{"formula": "FeZr2Sc", "sg": "P4mm", "case": "neutral missing zirconium atom (14-fold site), 32-atom supercell", "xc": "r²SCAN", "mean radial displacement of the defect's first coordination shell (positive outward) [Å]": 0.026, "maximum displacement of a host atom from its unrelaxed position [Å]": 0.071}
{"formula": "SrHN", "sg": "I4mm", "case": "(1 1 0)-oriented surface, thickness t = 7.9 Å", "xc": "PET-MAD-S 1.6+D3(BJ) (machine-learned potential)", "surface energy [J m⁻²]": 0.35}
{"formula": "TiHf2S4Se2", "case": "two-dimensional structure", "xc": "HSEsol", "E_vac − E_VBM [eV]": 6.35}
{"formula": "HgCd2S3", "sg": "Cm", "case": "neutral missing mercury atom (site 2 of 2), 36-atom supercell, referenced to the pure elements", "xc": "GGA-PBEsol", "formation energy [eV]": 2.92}
{"formula": "NiLa2", "sg": "C2/m", "case": "neutral missing nickel atom, supercell of 30 atoms, under lanthanum-rich conditions", "xc": "GGA-PBEsol", "formation energy [eV]": 0.26}
{"formula": "C40 tantalum disilicide", "sg": "P6_422", "case": "gold substitutional on tantalum, 5.56% Au doping", "xc": "r²SCAN", "lattice constant a [Å]": 4.772, "unit cell dimension c [Å]": 6.592, "average distance from the impurity site to the 10 nearest atoms [Å]": 2.772, "relative change in mean atomic volume [%]": 0.369}
{"formula": "magnesium orthosilicate", "sg": "P-3m1", "case": "scandium substitutional on magnesium (site 1 of 2), 1 out of 8", "xc": "MACE-MPA-0 (machine-learned potential)", "substitutional energy [eV]": -0.90}
{"formula": "Tl2ZnSnSe4", "sg": "I-42m", "xc": "PET-OMat-S (machine-learned potential)", "remark": "without LO-TO splitting", "highest-frequency Γ mode without LO–TO splitting [cm^-1]": 235}
{"formula": "Nb2CN", "sg": "P6_3/mmc", "case": "chlorine substitutional on carbon, 1 out of 8", "xc": "r²SCAN", "substitutional energy [eV]": 0.96}
{"formula": "Cu2SnBr6", "case": "sheet", "xc": "GAM", "electron affinity χ [eV]": 5.25}
{"formula": "Pd3RuSc4", "sg": "P4/mmm", "case": "(1 1 0)-oriented surface, thickness t = 9.1 Å", "xc": "HISS", "work function φ [eV]": 3.81}
{"formula": "L12 Rh3Ta", "sg": "Pm-3m", "case": "lead substitutional on tantalum, 1 out of 8", "xc": "HSE", "substitutional energy [eV]": 2.48}